Computed values

compound, theory, remark, E_ads (free-atom reference) after it has entered or rearranged the surface [eV]
single Ru atom adsorbed on a pseudomorphic Cu bilayer on Pt(111), PBEsol, "the same calculation in r2SCAN+rVV10 missed its lab check on metal adatoms; functionals disagree on its spin; the added element's arrangement is assumed; one such structure, met by chance", -5.480